Computed values

When Ga-site P in zinc-blende GaAs (charge +1, 1 unpaired electron, no free-carrier scattering, 1e20 defects/cm³) is calculated with r2SCAN + T-matrix and Boltzmann transport (remark: this method missed its lab check on dopants that give free carriers; the defect's scattering is probably a little low; leaves out scattering by the defect's spin or reorientation), the κ_L reduction at room temperature is 59 % and the additional thermal resistivity at room temperature is 34 m K/kW.
When an oxygen–silicon divacancy in low quartz (SiO2) (charge -2) is calculated with r2SCAN meta-GGA (remark: such values missed their lab check; the frozen core may make Si's shifts 10 to 20% too large), the initial-state ΔBE(Si 2p) vs. defect-free crystal (single atom at r = 1.0 Å from defect center) is -1.17 eV, the initial-state ΔBE(Si 2p) vs. defect-free crystal (single atom at r = 2.3 Å from defect center) is -1.02 eV, the initial-state ΔBE(Si 2p) vs. defect-free crystal (single atom at r = 3.8 Å from defect center) is -3.04 eV, the initial-state ΔBE(Si 2p) vs. defect-free crystal (single atom at r = 4.0 Å from defect center) is -0.45 eV, the initial-state ΔBE(Si 2p) vs. defect-free crystal (single atom at r = 4.9 Å from defect center) is -0.74 eV and the initial-state ΔBE(Si 2p) vs. defect-free crystal (single atom at r = 6.2 Å from defect center) is -0.86 eV.
We ran HSE06 hybrid DFT on Zn-site Ni in sphalerite ZnSe and found that its shortest Ni–Se bond length, q = 0 is 2.42 Å, its displacement of Ni from the lattice site in charge state 0 is 0.11 Å, its shortest Ni–Se bond length, q = -1 is 2.41 Å and its displacement of Ni from the lattice site in charge state -1 is 0.05 Å.
When the reaction O-[C4H12NSi]* + MoF6 → O-MoF5* + [C4H12NSi]F at a full inhibitor layer of bis(dimethylamino)dimethylsilane (bound by SiMe2(NMe2)2 + H* → SiC4H12N* + C2H7N; 1.8 per nm²) on amorphous Al2O3 with 7.2 OH per 100 Å² of surface (1.11 nm² cell) is calculated with optB88-vdW//r2SCAN+rVV10 (remark: not checked against measurements; an unconfirmed saddle; one patch of a glass that a learned potential made; the slab has a lower form), the TS energy relative to separated reactants is -0.10 eV.
We ran r2SCAN-D4//ωB97X-D3(BJ) on gaseous MoO2Et (name: ethyldioxomolybdenum) (remark: not checked against measurements) and found that its VIE is 8.28 eV, its adiabatic ionisation energy is 8.18 eV, its vertical electron affinity is 1.06 eV, its adiabatic electron affinity (rearranged anion) is 2.60 eV and its vertical detachment energy of the rearranged anion is 3.24 eV.
We ran HSE06-D3(BJ)//r2SCAN+rVV10 on the reaction O-H* + Hf(OtBu)4 → O-Hf(OtBu)3* + tBuOH (Hf(OtBu)4 = tetrakis(tert-butoxo)hafnium) at a full inhibitor layer of trimethoxy(propyl)silane (bound by Si(nPr)(OMe)3 + H* → SiC5H13O2* + CH4O; 2.5 per nm²), less one molecule per cell, on amorphous HfO2 with 6.7 OH per nm² (1.19 nm² cell) (remark: not checked against measurements; one patch of a glass that a learned potential made) and found that its adsorbed-product state energy with respect to the isolated reactants is -0.33 eV and its reaction energy to the fully separated products, referenced to the separated reactants is 0.13 eV.
When a freestanding (10-10)-oriented film of wurtzite ZnO (P63mc, 6 cation layers thick) (2×1 cell, with 1 H2O taken up on each face per 34 Å² cell) is calculated with PBEsol on r2SCAN+rVV10 geometries (remark: the same calculation in r2SCAN+rVV10 missed its lab check), the surface energy per unit area (mean of both faces, relative to the crystal and free H2O at 0 K) is 0.42 J/m² and the ΔE per adsorbed H2O with respect to the clean film (negative when adsorption is favored) is -1.220 eV.
When the reaction [C4H7O2]* + MoCl5 → Cl* + [C4H7O2]MoCl4 at a full inhibitor layer of butanoic acid (bound by nPrCOOH + NH2* → C4H7O2* + NH3; 4.3 per nm²), less one molecule per cell, on amorphous Si3N4, surface groups: 4.3 NH2/nm² + 4.3 NH/nm² (1.16 nm² cell, gas at 10 Pa) is calculated with transition-state theory on HSE06-D3(BJ)//r2SCAN+rVV10 (remark: not checked against measurements; an unconfirmed saddle; its edge-sharing tetrahedra may be unusually reactive; one patch of a glass that a learned potential made; the slab has a lower form; with estimated vibrations), the log10 of the rate constant from the adsorbed state in s⁻¹ at 400 °C is -4.0.
When the reaction chd* → cyclo[CH2CHCHCHCHCH]* + H* on Ru(0001) precovered with 9.8 O per nm² (1.02 nm² cell, chd: 1,3-cyclohexadiene) is calculated with rev-vdW-DF2, the breaking C-H bond distance at the TS is 1.52 Å, the magnitude of the imaginary frequency at the transition state in the rigid-slab approximation is 904 1/cm, the transition-state net Bader charge of the adsorbate is 0.04 e and the E_ZPE(TS) − E_ZPE(IS) is -0.15 eV.
When the aluminum–iridium neutral-atom pair in isolation (lowest electronic state found, positive if the Ir end is positive) is calculated with scalar-relativistic r2SCAN, the dipole moment at R = 0.25 Å is -0.95 D, the dipole moment at R = 0.3 Å is -2.67 D, the dipole moment at R = 0.35 Å is -2.59 D, the dipole moment at R = 0.4 Å is 0.87 D, the dipole moment at R = 0.45 Å is 1.75 D and the dipole moment at R = 0.5 Å is 1.78 D.
When the reaction Al(N(CH3)2)Cl* → AlCl* + N(CH3)2* on Al-terminated θ-CuAl2(001) is calculated with harmonic transition-state theory on rev-vdW-DF2 (remark: this method missed its lab check on barriers; the surface itself rearranges), the log10 of the forward rate constant in s⁻¹ at 200 °C is 2.7, the log10 of the forward rate constant in s⁻¹ at 300 °C is 4.7 and the log10 of the forward rate constant in s⁻¹ at 400 °C is 6.0.
We ran PBE0-D3(BJ) on gaseous ZrCl3(acac) (acac: acetylacetonato) and found that its r_min(Zr–Cl), centre to ligand is 2.347 Å, its longest Zr-Cl bond length, centre to ligand is 2.369 Å, its r_min(Zr–O), centre to ligand is 2.062 Å, its longest Zr-O bond length, centre to ligand is 2.127 Å, its IAO charge on the central Zr is 1.41 e and its q(Zr) of the central atom from Bader analysis is 2.52 e.
When aqueous-phase silicon–nitrogen bond cleavage by HF in hydrogen-rich nitride or polysilazane modeled as the SiH2(NH2)–NHSiH3 cluster (3 further explicit waters, etchant at 1 mol/L, associative path) is calculated with DLPNO-CCSD(T)/CBS//B3LYP-D4 plus ωB97M-V/SMD solvation (remark: this method missed its lab check), the G(reactant complex) − G(separated reactants) at 25 °C is 14.9 kJ/mol, the first transition-state free energy referenced to the reactants at infinite separation (silicon–fluorine bond formation, 25 °C) is 22.0 kJ/mol, the ΔG of the first intermediate (adduct) vs. separated reactants at 25 °C is -42.1 kJ/mol, the G_rel of TS2 (Si–O forming, 2 × H transfer, 25 °C, zero at isolated reactants) is 28.6 kJ/mol, the G_rel of intermediate 2 (adduct, 25 °C, reference: reactants at infinite separation) is -41.8 kJ/mol and the ΔG(separated reactants → product complex) at 25 °C is -69.2 kJ/mol.
When the gas-phase reaction ZnI → Zn + I is calculated with PBE0-D3(BJ), the Zn-I bond length to the leaving ligand in the reactant is 2.491 Å, the total Mayer-Wiberg bond order to the leaving ligand is 0.60, the relaxed stretching force constant of the bond being broken is 120 N/m, the net Bader charge on the leaving group in the reactant is -0.42 e and the vertical bond dissociation energy, electronic energy only is 145 kJ/mol.
We ran r2SCAN+rVV10 on a 5-layer stack of MoS2 in AbA CaC BcB CaC AcA stacking (sites lettered from the bottom, anions in capitals) (remark: not checked against measurements) and found that its interlayer binding energy per interface is 22.19 meV Å⁻², its electrostatic potential step Δφ across the slab (vacuum above minus below) is 55.5 mV and its vertical 2D polarization (up is positive) is 0.491 pC/m.
We ran transition-state theory on ωB97M-V//r2SCAN+rVV10 on the ligand transfer F* + AlCl(CH3)2 → Cl* + AlF(CH3)2, which hands Cl to a top Hf atom (originally bonded to 6 F) on HfF4(100) (1.52 nm² cell) (remark: r2SCAN+rVV10 missed its lab check on barriers; a higher saddle may lie on the way; a lower path may exist; the products lie above the transition state) and found that its log10 of the unimolecular rate constant in s⁻¹ at 150 °C, adsorbed state to transition state is 9.8, its log10 of the unimolecular rate constant in s⁻¹ at 250 °C, adsorbed state to transition state is 10.3 and its log10 of the unimolecular rate constant in s⁻¹ at 350 °C, adsorbed state to transition state is 10.7.
When Na (P63/mmc) is measured, a = 3.767, c = 6.154 Å (α). When Na [P63/mmc] is calculated with RPBE, the lattice parameter a is 3.827 Å and the unit cell dimension c is 6.246 Å.
When a polar o-phase (Pca21) ZrO2 (110) film with 3 layers of metal ions and vacuum on both sides (polar axis c, bare) is calculated with PBEsol on r2SCAN+rVV10 geometries (remark: not checked against measurements; the film left that phase as it relaxed, and what it became depends on the search), the surface excess energy per unit area relative to the parent crystal, averaged over both sides is 1.465 J/m², the total energy relative to the bulk m-phase (P21/c) is 1185.4 meV per cation and the size of the vacuum-level shift from one face to the other is 0.00 eV.
We ran CCSD(T)//ωB97X-D3(BJ) on the dissociative (e,2e) reaction of gas-phase TaCl2(OH) leading to neutral TaCl(OH) and the Cl⁺ ion (remark: not checked against measurements; a ground state's spin is unsure) and found that its thermodynamic threshold (T = 0 K) is 17.78 eV.
When SrSnO3 with the perovskite structure ((001) film at -1% biaxial strain, space group P21/m) is calculated with DFT-LDA (remark: not checked against measurements), the calculated band-gap energy is 2.36 eV.
When B on C's site next to O on C's site in 4H-SiC [P63mc] (4H polytype, charge 0, spin 1/2, on the hexagonal site of C and the quasi-cubic site of C, about Cs symmetry, nucleus: B with 4 Si at 1.89 to 1.96 Å, part of the defect, 3.16 Å from the atom with the most spin) is calculated with HSE06 hybrid DFT (remark: in a test radical the isotropic part was over 25% off the all-electron value), the smallest-magnitude principal value of the ¹¹B hyperfine tensor is 0.00 MHz, the intermediate-magnitude principal value of the ¹¹B hyperfine tensor is -1.90 MHz, the principal ¹¹B hyperfine coupling constant with the largest absolute value is -2.10 MHz and the core spin-polarisation contribution to the ¹¹B Fermi contact term is -0.17 MHz.
When Si–Si bond rupture on H₂O attack in aqueous medium (silicon represented by the cluster SiH2(OH)–SiF3) (3 further explicit waters, in pure water, associative path) is calculated with ωB97M-V/C-PCM//B3LYP-D4 (remark: this method missed its lab check; in ωB97M-V/SMD it lies below a neighboring minimum, so is no barrier from that side; the vibrations don't confirm a saddle), the first transition-state free energy referenced to the reactants at infinite separation (silicon–oxygen bond formation, 25 °C) is 23.6 kJ/mol.
When a free-standing (101) slab of tetragonal (P42/nmc) HfO2 with 6 cation layers (indexed on a 3.6 × 3.6 × 5.2 Å cell, bare, doped with 1 Ta for Hf and 1 N for O per 45 Å² cell, dopants in the middle layers) is calculated with r2SCAN+rVV10 (remark: not checked against measurements; the doped film is only metastable), the solution energy (taking up monoclinic TaON and giving off monoclinic HfO2) is 0.658 eV per Ta and the unsigned change in vacuum-level step relative to the undoped film is 0.03 eV.
When a Ga atom (neighbours O at 1.85, 1.85, 1.86 and 1.93 Å; nearest metal Ga at 3.05 Å; 4.61 Å from the defect) at an O vacancy (charge +1; the missing O was bonded to 1 In and 2 Ga; nearest metals Ga at 1.8 Å, Ga at 2.0 Å, In at 2.1 Å, Ga at 3.6 Å and Ga at 3.6 Å) in amorphous indium gallium oxide with an atomic In:Ga ratio of 1:5 is calculated with HSE06 on r2SCAN geometries (remark: not checked against measurements; a learned potential made the glass; this method's Ga and In couplings were 30 to 70% too small in two measured radicals; the isotropic part lacks core polarization; this form is never the stable one in HSE06), the isotropic ⁶⁹Ga hyperfine interaction A_iso is 53.6 MHz, the smallest-magnitude principal value of the ⁶⁹Ga hyperfine tensor is 50.7 MHz, the intermediate-magnitude principal value of the ⁶⁹Ga hyperfine tensor is 51.2 MHz and the largest-magnitude ⁶⁹Ga A-tensor principal component is 58.7 MHz.
When C14 Laves phase Li2Ca [P6_3/mmc] (r2SCAN structure) is calculated with LAK, the specific Sharvin conductance, (0001) plane is 0.475 ×10¹⁵ S/m², the specific Sharvin conductance, (10-10) plane is 0.579 ×10¹⁵ S/m², the specific Sharvin conductance, (11-20) plane is 0.591 ×10¹⁵ S/m² and the specific Sharvin conductance, (10-11) plane is 0.570 ×10¹⁵ S/m².
We ran harmonic transition-state theory on r2SCAN+rVV10//rev-vdW-DF2 on the reaction CH* → C* + H* on N/Ti-terminated TiN(100) (remark: the same calculation in rev-vdW-DF2 missed its lab check on barriers) and found that its log10 of the forward rate constant in s⁻¹ at 200 °C is -0.9, its log10 of the forward rate constant in s⁻¹ at 300 °C is 1.7, its log10 of the forward rate constant in s⁻¹ at 400 °C is 3.5 and its 300 °C reverse rate constant per site at unit coverages, log10(k/s⁻¹) is 8.3.
When Hf-substituted wurtzite AlN (cation-site fraction 6.25%) with compensating cation vacancies (cation-site fraction 2.08%) ((0001) film at 0% biaxial strain, one quasi-random Al44Hf3N48 cell, single domain) is calculated with r2SCAN meta-GGA (remark: the same calculation in r2SCAN+rVV10 missed its lab check), the d33,eff of a clamped film along the film normal is 5.01 pm/V.
When the initial uptake of tetrakis(dimethylamido)zirconium with no inhibitor on clean Co(0001) compared with amorphous SiO2 with an OH density of 4.1 nm⁻² (precursor at 10 Pa) is calculated with transition-state theory on rev-vdW-DF2//r2SCAN+rVV10 (no better than guessing on published processes) (remark: this method missed its lab check on sticking probabilities; first steps on ideal surfaces, not a film's selectivity; one patch of a glass that a learned potential made; the slab has a lower form; this approach missed its lab check on selectivity; uptake on Co(0001) may be too high; uptake on SiO2 may be too high), the log10 of the relative uptake rate on Co(0001) versus SiO2 at 150 °C is 0.0, the log10 of the relative uptake rate on Co(0001) versus SiO2 at 250 °C is 0.0 and the log10 of the relative uptake rate on Co(0001) versus SiO2 at 350 °C is 0.0.
When B2H6 on clean W(110) (coverage 0.88 per nm², intact) is calculated with RPBE (remark: the same calculation in r2SCAN+rVV10 missed its lab check; partly dissociated, with a bond stretched by over 18%; at best metastable, as a reacted form is lower in r2SCAN+rVV10), the electronic adsorption energy ΔE_ads, exothermic negative is -0.76 eV.
When NO adsorbed on the Ni (111) facet is calculated with detailed balance with unit sticking on optB88-vdW//rev-vdW-DF2 (remark: the same calculation in rev-vdW-DF2 missed its lab check on binding energies), the base-10 logarithm of the desorption rate constant in s⁻¹ at 200 °C is -10.2, the base-10 logarithm of the desorption rate constant in s⁻¹ at 300 °C is -5.6 and the base-10 logarithm of the desorption rate constant in s⁻¹ at 400 °C is -2.3.
We ran ωB97M-V/SMD//B3LYP-D4 on the nucleophilic cleavage by F⁻ of the Si–N bond in the Si(NH2)2F-NH2 cluster model of Si3N4 in aqueous media (3 further explicit waters, etchant at 1 mol/L, associative path) (remark: this method missed its lab check; the change with temperature is unreliable; ωB97M-V's Si-N barriers are far below those from measured etch rates) and found that its Gibbs free energy of activation ΔG‡ at 80 °C for the greatest climb from the reactants or any previously reached minimum is 87.5 kJ/mol and its log10(k_Eyring/s⁻¹) per bond at 80 °C with 1 mol/L etchant is -0.1.
When the gas-phase reaction In(OEt) → In(OH) + C2H4 is calculated with ωB97M-V//PBE0-D3(BJ) (remark: not checked against measurements), the one-step enthalpic barrier at 298 K is 255.1 kJ/mol, the Gibbs free energy of activation at 298 K and 1 bar (one step) is 254 kJ/mol, the Gibbs free energy of activation at 500 K and 1 bar (one step) is 253 kJ/mol and the Gibbs free energy of activation at 700 K and 1 bar (one step) is 251 kJ/mol.